First-principles data

4H-SiC (space group P6<sub>3</sub>mc), H–P complex (H<sub>i</sub>–P<sub>Si</sub>), 4H polytype, Si(h) site, q = +1, S = 1/2, ~C_3v
functional: r²SCAN on HSE06 geometries
remark: this charge is never the stable one
spin population summed over all C atoms: 0.35 electrons
spin population summed over all H atoms: 0.04 electrons
spin population summed over all P atoms: 0.40 electrons
spin population summed over all Si atoms: 0.21 electrons

amorphous SiO2 with 4.1 F per nm², C atom (in C3H6O; bonded to 3 H and C; C-C 1.52 Å) of reacted acetone (inserted into a surface Si-O bond), coverage 0.69 per nm²
functional: r²SCAN+rVV10
remark: one small patch, and a learned potential made the glass; the surface is metastable, as it has a lower form; other products may be lower
interatomic distance between bonded C and H atoms: 1.09 Å
vertical distance above the highest heavy atom of the adsorbate-free surface: -0.3 Å

reaction NbCp2* + H* → Nb(Cp)* + CpH* on Si-terminated NbSi2(10-12)
functional: optB88-vdW//rev-vdW-DF2
remark: the same calculation in rev-vdW-DF2 missed its lab check; a lower path, on which other bonds change too, may exist; the barrier may be far too high, as the path may not begin at the reactant's lowest pose; only an estimate, as no saddle converged
transition-state energy relative to the separately adsorbed reactants: 1.45 eV

uncovered Ru(0001) vs. NH<sub>2</sub>/NH-terminated amorphous Si<sub>3</sub>N<sub>4</sub> (4.3 and 4.3 per nm² respectively), initial uptake of bis(ethylcyclopentadienyl)ruthenium after the inhibitor hexamethyldisilazane (100 Pa; a layer with a one-molecule gap in each cell wherever it stays), precursor gas at 10 Pa
functional: transition-state theory on optB88-vdW//r²SCAN+rVV10 (no better than guessing on published processes)
remark: r2SCAN+rVV10 missed its lab check on sticking probabilities; first steps on ideal surfaces, not a film's selectivity; one patch of a glass that a learned potential made; the slab has a lower form; this approach missed its lab check on selectivity; uptake on Ru(0001) may be too high; uptake on Si3N4 is rough
log10 of the uptake rate ratio of Ru(0001) to Si<sub>3</sub>N<sub>4</sub> at 150 °C: 20.4
log10 of the uptake rate ratio of Ru(0001) to Si<sub>3</sub>N<sub>4</sub> at 250 °C: 17.5
log10 of the uptake rate ratio of Ru(0001) to Si<sub>3</sub>N<sub>4</sub> at 350 °C: 15.5

single Ru vacancy in amorphous Ru<sub>72</sub>B<sub>28</sub>, average over sites
functional: PBEsol on r²SCAN geometries
remark: not checked against measurements; a learned potential made the glass; sites were chosen for an easy hop of the host's atom
vacancy formation energy relative to bulk Ru: 1.68 eV

Si–F bond scission in SiF* to give Si* and F* on Co/Si-terminated CoSi(100)
functional: harmonic transition-state theory on optB88-vdW//rev-vdW-DF2
remark: the same calculation in rev-vdW-DF2 missed its lab check on barriers
log₁₀ of the forward rate constant k<sub>f</sub> (s⁻¹) at 200 °C: 5.9
log₁₀ of the forward rate constant k<sub>f</sub> (s⁻¹) at 300 °C: 7.1
log₁₀ of the forward rate constant k<sub>f</sub> (s⁻¹) at 400 °C: 8.0
log10 of the reverse rate constant in s⁻¹ at 300 °C, per site at unit coverages: 7.4

amorphous In-Ga-Zn-O (In:Ga:Zn = 1:2:1), O atom (neighbours Ga at 1.90 Å (which has 4 O), In at 2.15 Å (6 O), In at 2.25 Å (5 O)), quenched structure 3, no defects, broadening of 1 eV, energy axis shifted so the ZnO peak matches experiment
functional: r²SCAN with half a core hole
remark: not checked against measurements; a learned potential made the glass
absolute height of the 1st of 3 peaks in the oxygen K-edge absorption spectrum: 1.10 Mb
O K-edge XAS peak cross-section (peak 2 of 3): 0.97 Mb
O K-edge NEXAFS cross section at the 3rd of 3 maxima: 0.38 Mb

HCO/Ru(0001) with 1.3 preadsorbed C6H5C2H5 per nm², 1.59 nm² cell, PhEt: ethylbenzene
functional: optB88-vdW//rev-vdW-DF2
remark: the same calculation in rev-vdW-DF2 missed its lab check on clean surfaces; an adsorbed state may be short-lived
reaction energy to form it from the gases CH<sub>4</sub>, H<sub>2</sub>O and H<sub>2</sub>: 0.94 eV

S + Os system (two neutral atoms in free space), lowest-energy electronic state found
functional: scalar-relativistic r²SCAN
ε<sub>HOMO</sub>(R = 0.3 Å): -4.37 eV
ε<sub>HOMO</sub>(R = 0.35 Å): -4.49 eV
ε<sub>HOMO</sub>(R = 0.4 Å): -5.25 eV
ε<sub>HOMO</sub>(R = 0.45 Å): -5.30 eV
ε<sub>HOMO</sub>(R = 0.5 Å): -5.55 eV
ε<sub>HOMO</sub>(R = 0.6 Å): -5.27 eV

hydroxyl-terminated α-Al<sub>2</sub>O<sub>3</sub>(0001) at a bridging OH coverage of 15.3 nm⁻², surface O atom (bonded to H and 2 Al, and to Hf of the adsorbate; donating 2 H bonds to O; 0.2 Å above the adsorbate-free surface's top heavy atom) beside intact adsorbed Hf(OEt)4, θ = 0.73 nm⁻²
functional: HSE06 ΔSCF on r²SCAN+rVV10 geometries
remark: its lab check passed, but had no case like this
O 1s XPS binding energy referred to the vacuum level of the surface before adsorption and calibrated to a single measured peak: 536.03 eV
O 1s relative binding energy (substrate line set to zero): 1.87 eV

CF<sub>2</sub> on NH<sub>2</sub>/OH/NH-terminated amorphous Si<sub>2</sub>N<sub>2</sub>O (1.7/3.4/3.4 groups per nm²), associative (non-dissociative) adsorption at 0.85 nm⁻²
functional: rev-vdW-DF2//r²SCAN+rVV10
remark: not checked against measurements; one small patch, and a learned potential made the glass; the surface is metastable, as it has a lower form; at best metastable, as a reacted form is lower in r2SCAN+rVV10
adsorption energy E<sub>ads</sub> (negative = exothermic): -0.81 eV

amorphous In-Ga-Zn oxide (In:Ga:Zn = 3:1:1), O atom (neighbours Ga at 1.89 Å (which has 4 O), Zn at 1.91 Å (5 O), In at 2.11 Å (5 O), In at 2.29 Å (5 O)), defect-free, quenched sample 4
functional: r2SCAN
remark: not checked against measurements; a learned potential made the glass
initial-state ΔBE(O 1s) vs. the O mean in the defect-free film: 0.40 eV